When the complex formed by a carbon substitutional and a nitrogen substitutional (C_Ge–N_Ge) in diamond-cubic germanium in Fd-3m, cubic (at the measured lattice, charge 0, spin 1/2, about C3v symmetry, nucleus: N with 3 Ge at 1.94 to 1.95 Å, part of the defect, 3.61 Å from the atom with the most spin) is calculated with HSE06, the PAW-sphere p spin population of the atom is 0.004 electrons.

When the complex formed by sulfur incorporated on the carbon sublattice and fluorine in an interstitial position (S_C–F_i) in 4H-silicon carbide (ground-state structure at each charge state q) is calculated with r²SCAN (remark: not checked against measurements), the relaxation volume ΔV_rel of the +1 charge state, Fermi energy at the valence band edge is 17.7 Å³, the relaxation volume (charge state +1, electron reservoir at the CBM) is 18.1 Å³, the ∂E^f/∂ε_biax, (001) plane, tensile ε > 0, q = +1, EF = VBM is -476 meV/%, the minimum ∂E_form/∂ε over orientations, uniaxial tension along [100] with lateral relaxation, charge state +1, Fermi level at Ev is -191 meV/% and the strain coefficient of the formation energy (tension positive) for uniaxial loading along [100] with free lateral relaxation, most positive over orientations, charge +1, Fermi level at EV is -189 meV/%.